Simulation summary

| formula | space group | system | theory | remark | result |
|---|---|---|---|---|---|
| Si(100)(2×1)-H, one H atop each dimer atom | - | etch step (*Ge)(*Si)(*SiH)SiF + HF(g) + H2O(g) → (*Si)(*SiH)SiF2 + *GeH + H2O(g) (HF breaking the Si-Ge back bond, with H2O as the proton's relay; Ge in place of one of the site's Si neighbours), 1.18 nm² cell | r2SCAN+rVV10 | the saddle covers only a later part of the step | ω_imag at the TS, lower bound on its absolute value 225 1/cm |
| barium palladium arsenide BaPdAs | P-6m2 | r2SCAN structure | r2SCAN + Boltzmann transport with a constant relaxation time | this method missed its lab check on Hall coefficients for a constant mean free path; without dispersion, so weakly bound layers or chains may lie too far apart; so anisotropic that a polycrystal's value can lie far from the mean | ordinary RH (B ∥ a, B → 0, 295 K) 3.34 ×10⁻¹⁰ m³/C; low-field ordinary Hall coeff. (295 K, B ∥ c, n-type negative) 5.21 ×10⁻¹⁰ m³/C; directional mean of the ordinary Hall coefficient for ωcτ ≪ 1 at 295 K (RH < 0 for electrons) 3.96 ×10⁻¹⁰ m³/C |
| macedonite (lead titanium oxide) | - | P_Pb | DFT (r2SCAN) | - | net atomic charge of P from Bader analysis, defect charge state +3 3.84 e; net atomic charge of P from Bader analysis, defect charge state +1 2.30 e |
| ferroelectric lithium metatantalate | - | Mo_Ta | DFT (r2SCAN) | the spin is unsure | Mo site-projected magnetic moment inside the PAW augmentation sphere, defect charge -2 2.33 Bohr magnetons |
| a free-standing (101) film of 8 cation layers cut from polar orthorhombic (Pca21) HfO2 | - | polar axis c, with 1 × (O replaced by 2 F) on each face per 36 Å² cell | r2SCAN+rVV10 | not checked against measurements; it may have no barrier to the lower form; only metastable | expansion (+) or contraction (−) of the 1–2 cation layer spacing relative to bulk (numbering starts at the face the polarization points toward) -16.0 %; expansion (+) or contraction (−) of the 2–3 cation layer spacing relative to bulk (numbering starts at the face the polarization points toward) 5.8 %; expansion (+) or contraction (−) of the 3–4 cation layer spacing relative to bulk (numbering starts at the face the polarization points toward) -0.6 %; expansion (+) or contraction (−) of the 4–5 cation layer spacing relative to bulk (numbering starts at the face the polarization points toward) 2.4 %; expansion (+) or contraction (−) of the 5–6 cation layer spacing relative to bulk (numbering starts at the face the polarization points toward) 0.8 %; expansion (+) or contraction (−) of the 6–7 cation layer spacing relative to bulk (numbering starts at the face the polarization points toward) 6.1 % |
| a-In-Ga-O (cation ratio In:Ga = 1:5) | - | Ga atom (bonded to 4 O at 1.81 to 1.86 Å), defect-free, quenched sample 1 | HSE06 on r2SCAN geometries | such values missed their lab check; a learned potential made the glass | nuclear quadrupole coupling constant C_Q of ⁷¹Ga -20.4 MHz |
| antipolar orthorhombic (Pbca) Hf0.5Zr0.5O2 with Ca on 3.12% of the cation sites and compensating vacancies on 1.56% of the O sites | - | clamped to the polar phase's (111) plane at -3% biaxial strain, in its own lowest orientation, one quasi-random Zr16Hf15CaO63 cell | r2SCAN+rVV10 | not checked against measurements | shortest pseudocubic lattice parameter 4.971 angstrom; intermediate pseudocubic lattice constant 5.040 angstrom; longest pseudocubic lattice parameter 5.187 angstrom |
| amorphous In-Ga-Zn oxide (In:Ga:Zn = 2:2:1) | - | O atom (bonded to 1 In and 2 Ga at 1.79 to 2.20 Å), defect-free, quenched sample 1 | LAK on r2SCAN geometries | such values missed their lab check; a learned potential made the glass | ¹⁷O QCC (C_Q) 4.59 MHz |
| Mo(110) with one threefold-site O atom per two top-layer Mo atoms (2×1 periodicity) | - | surface Mo atom (bonded to 10 Mo, and to Cl and Ti of the adsorbate; 1.1 Å below the adsorbate-free surface's top heavy atom) beside reacted TiCl4 (split into Cl2Ti (on Mo and O) and 2 × Cl (on Mo)), coverage 0.89 per nm² | r2SCAN ΔSCF on r2SCAN+rVV10 geometries | its lab check passed, but had no case like this; other products may be lower | Mo 3d5/2 binding energy (referenced to the Fermi level, calibrated to one measured line) 227.82 eV; EB(Mo 3d5/2) − EB(substrate Mo 3d5/2) -0.08 eV; initial-state Mo 3d5/2 chemical shift referenced to the substrate signal 0.03 eV; core-hole screening contribution to the Mo 3d5/2 BE shift relative to the substrate signal -0.11 eV |
| NH₂/NH-terminated amorphous Si₃N₄ (4.3 NH₂/nm², 4.3 NH/nm²) | - | MoCl5 adsorbed on a full inhibitor layer of trichloro(propyl)silane (bound by Si(nPr)Cl3 + H* → SiC3H7Cl2* + HCl; 2.6 per nm²), less one molecule per cell,, 1.16 nm² cell, gas at 10 Pa | transition-state theory on HSE06-D3(BJ)//r2SCAN+rVV10 | not checked against measurements; one patch of a glass that a learned potential made; the slab has a lower form; with estimated vibrations | common logarithm of the fraction of sites occupied by the intact molecule at equilibrium at 400 °C, disregarding reactions -7.9 |
| TiSi2 | Fddd | Br trapped at a vacancy of Si | RPBE on rescaled r2SCAN geometries | not checked against measurements | log10 of the vacancy concentration per host atom required to trap 50% of the Br at 100 °C -62.5; log10 of the vacancy concentration per host atom required to trap 50% of the Br at 400 °C -34.7; log10 of the vacancy concentration per host atom required to trap 50% of the Br at 800 °C -21.8 |
| amorphous In-Ga-Zn oxide (In:Ga:Zn = 2:1:1) | - | O atom (bonded to 1 Ga and 3 Zn; 2.86 Å from the defect) at an O vacancy holding one H (charge +1; as H on metal; the missing O was bonded to 2 Ga and 1 Zn; nearest metals Ga at 1.9 Å, Zn at 1.9 Å, Ga at 2.4 Å, Ga at 2.4 Å and Ga at 3.4 Å) | HSE06 on r2SCAN geometries | such values missed their lab check; a learned potential made the glass | ¹⁷O QCC (C_Q) -3.01 MHz |
| EI fragmentation MnI(CO)₅ + e⁻ → [CO]⁺ + MnI(CO)₄ + 2e⁻ (gas phase) | - | - | B2GP-PLYP-D3(BJ)//ωB97X-D3(BJ) | not checked against measurements | thermochemical onset at 0 K 15.53 eV |
| CCH₂CH₂C* + O* → CCH₂CHC* + OH* step on the (0001) surface of Ru | - | - | optB88-vdW//rev-vdW-DF2 | not checked against measurements | reaction energy for separately adsorbed reactants and products 0.58 eV |
| surface-hydroxylated alpha-Al₂O₃(0001) with bridged OH groups at an areal density of 15.3 nm⁻² | - | ordered monolayer of the silanetriol C12H28O3Si (O-H* + R-Si(OH)3 → O-Si(OH)2R* + H2O, R = dodecyl) | optB88-vdW on rev-vdW-DF2 geometries | not checked against measurements; the silanes aren't cross-linked; a small difference, which magnifies errors | grafting energy per additional molecule between grafting densities of 3.41 and 5.11 nm⁻² (negative = favourable) -0.4 eV |
| amorphous InGaZnO4 of low density (5.24 g/cm³) | - | In atom (with a share of the trapped electrons; neighbours O at 2.10, 2.25, 2.26 and 2.30 Å; nearest metal In at 2.74 Å; 1.98 Å from the defect) at an O vacancy holding one H (charge -1; as H on metal; the missing O was bonded to 2 In and 1 Ga; nearest metals In at 1.6 Å, In at 2.0 Å, In at 2.9 Å, In at 3.5 Å and Ga at 3.5 Å) | LAK ΔSCF on r2SCAN geometries | not checked against measurements; a learned potential made the glass; metals trap two of the electrons, and in HSE06 such forms are almost never as stable as charge +1; without the cell's charged background, about 0.2 eV higher per unit of positive charge | core-electron binding energy shift ΔCEBE of In 3d from the In mean in the defect-free film -0.11 eV |
| bare (110) face of tungsten | - | reaction Mo(C6H6)2 → C12H11Mo* + H* (by C-H scission) at a full inhibitor layer of (dimethylamino)trimethylsilane (bound by SiMe3(NMe2) → SiC5H14N* + ½ H2; 2.0 per nm²), 1.48 nm² cell, gas at 10 Pa | transition-state theory on r2SCAN+rVV10 | not checked against measurements; a structure isn't fully relaxed; no path to this product was searched; the inhibitors move aside, over an unknown barrier; with estimated vibrations | lg(r_net / s⁻¹) per site, competing pathways excluded, T = 150 °C -10.0; lg(r_net / s⁻¹) per site, competing pathways excluded, T = 250 °C -8.2; lg(r_net / s⁻¹) per site, competing pathways excluded, T = 350 °C -7.0 |
| a-SiO₂ (4.1 OH/nm²) | - | reaction O-H* + Zr(NMe2)4 → O-Zr(NMe2)3* + HNMe2 (with further changes of bonds; Zr(NMe2)4 = tetrakis(dimethylamido)zirconium), 1.45 nm² cell | optB88-vdW//r2SCAN+rVV10 | not checked against measurements; one patch of a glass that a learned potential made; other bonds change too; the slab has a lower form | ΔE, separated reactants → adsorbed products -3.52 eV; reaction energy to the fully separated products, referenced to the separated reactants -2.21 eV; desorption energy of the gaseous by-product 1.31 eV |
| the reaction MoH2(Cp)* → MoH(Cp)* + H* on Si-terminated Mo3Si(110) | - | - | rev-vdW-DF2 | this method puts whole depositions too far uphill | reaction energy for separately adsorbed reactants and products -0.06 eV |
| a-In-Ga-O (cation ratio In:Ga = 1:1) | - | O atom (bonded to 4 In; 2.85 Å from the defect) at an O vacancy (charge 0; the missing O was bonded to 1 In and 2 Ga; nearest metals Ga at 1.6 Å, In at 1.6 Å, Ga at 2.7 Å, Ga at 3.0 Å and In at 3.2 Å) | HSE06 on r2SCAN geometries | such values missed their lab check; a learned potential made the glass | ¹⁷O QCC (C_Q) 1.79 MHz |
| titanium trialuminide | I4/mmm | isolated 0.79 nm thick (101) slab, D022 structure, 9 atomic layers, both faces Al-terminated and cut 0.87 Å above the next Al layer, 300 K, current along [1-1-1] | RPBE on rescaled r2SCAN geometries | not checked against measurements | ballistic conductance normalised to width 3.82 G₀/nm; ballistic Landauer conductance per cross-sectional area G/A 0.372 ×10¹⁵ S/m²; area-normalized ballistic conductance relative to bulk 0.740; CRTA conductivity divided by the bulk value at identical τ 0.527 |
| the reaction BN* → B* + N* on Al/Sc-terminated Al3Sc(111) | - | - | optB88-vdW//rev-vdW-DF2 | the same calculation in rev-vdW-DF2 missed its lab check; the surface itself rearranges | activation energy from the adsorbed reactant 1.23 eV |
| Cu(111) surface, no adsorbates or surface termination groups | - | reaction SiH4 → SiH3* + H* (dissociative adsorption), 0.88 nm² cell | rev-vdW-DF2//r2SCAN+rVV10 | not checked against measurements | adsorption energy before reaction, E(adsorbed) − E(separated) -0.21 eV; E_rxn (product vs. separated reactants) -0.68 eV |
| gas-phase dissociation CHF=CH⁺ (rearranged) → CHFC⁺ + H | - | parent molecule: 2-fluorovinyl radical | ωB97M-V//ωB97X-D3(BJ) | not checked against measurements | E_diss at 0 K 6.37 eV |
| HF adsorbed on δ-Ni₂Si(100) (b < a < c setting) with Ni termination | - | - | RPBE//rev-vdW-DF2 | the same calculation in rev-vdW-DF2 missed its lab check on binding energies | harmonic ΔG_ads at 200 °C, 10 Pa 0.91 eV; harmonic ΔG_ads at 300 °C, 10 Pa 1.11 eV; harmonic ΔG_ads at 400 °C, 10 Pa 1.30 eV |
| polar orthorhombic HfO₂ (space group 29) with cation-site Sc at 6.25% and compensating O vacancies on 1.56% of the O sublattice | - | (001) film at -3% biaxial strain, one quasi-random Hf30Sc2O63 cell, uniform polarization reversal with oxygen crossing the cation planes, through Pbcm | r2SCAN+rVV10 | not checked against measurements | ΔEsw (switching barrier) 124.9 meV per formula unit; energy of the polarization-reversed state with respect to the starting state, for a fixed dopant arrangement 1.6 meV per formula unit; c-axis spontaneous polarization, half the polarization change on switching 66.2 μC/cm2 |
| tetragonal (P42/nmc) Hf0.5Zr0.5O2 with Er on 6.25% of the cation sites and compensating vacancies on 1.56% of the O sites | - | clamped to the polar phase's (001) plane at 0% biaxial strain, in its own lowest orientation, one quasi-random Hf15Zr15Er2O63 cell | DFT-PBEsol | the same calculation in r2SCAN+rVV10 missed its lab check; the tetragonal cell is distorted, and is tetragonal only on average; linear only in small fields | mean static dielectric constant at fixed strain 39.5; clamped out-of-plane static dielectric constant with the c axis lying in the film plane 42.1; smallest principal component of the clamped static dielectric tensor 22.2; intermediate principal component of the static permittivity tensor (clamped) 38.7; maximum principal static dielectric constant, strain-clamped 57.6 |
| gas-phase reaction Te(vinyl)Cl → TeCl + vinyl | - | - | ωB97M-V//PBE0-D3(BJ) | not checked against measurements; spin-orbit coupling is treated only roughly | bond dissociation enthalpy (BDE) at 298 K 251.3 kJ mol⁻¹; ΔG_rxn at 298 K and 1 bar 204 kJ mol⁻¹; ΔG_rxn at 500 K and 1 bar 172 kJ mol⁻¹; ΔG_rxn at 700 K and 1 bar 140 kJ mol⁻¹ |
| w-aluminium nitride | - | Ge_N, net spin 1 μB at charge +4 and 2 μB at charge +3 | HISS | one charge is never the lowest (negative U); an unsure charge correction; such values missed their lab check | Eem^vert (e⁻ capture, initial q = +4) 3.39 eV; E_abs for electron photoemission to the conduction band from q = +3 (vertical) 6.55 eV; vertical emission energy for radiative hole capture at charge state +3 0.07 eV; vertical absorption energy for exciting a valence band electron to the defect at charge +4 3.23 eV |
| t-tellurium | - | Niᵢ | hybrid DFT (HSE06) | a lower state may be missing; a further charge may be stable; this method missed its lab check | most positive thermodynamically stable charge state 1 e; lower limit of the stable charge states 0.00 e |
| [Cu(NH₂OH)(H₂O)₃]+ in water | - | roughly seesaw, singlet, ligand bound by 1 amine N, protonated at O on N; ligand, in any protonation state: hydroxylamine | B3LYP-D4/C-PCM with 12 explicit outer waters | - | average distance from copper to the coordinated amino nitrogen 2.010 angstrom; average copper–water bond length 2.244 angstrom; count of donated hydrogen bonds to outer-sphere water 7; number of solute–outer water hydrogen bonds with the solute as acceptor 3 |
| baddeleyite (zirconium oxide) | - | Cu_Zr, charge +1, spin 1, about C1 symmetry, nucleus: O with 1 Cu at 1.84 Å and 2 Zr at 2.36 to 2.44 Å, with the most spin | PBEsol on HSE06 geometries | a lower, rearranged state exists | Fermi contact hyperfine coupling a_iso of ¹⁷O -12.8 MHz; ¹⁷O anisotropic hfi parameter (A∥ − a)/2 -32.9 MHz; ¹⁷O quadrupole coupling constant -3.93 MHz; net spin within the atom's Voronoi cell 0.563 electrons |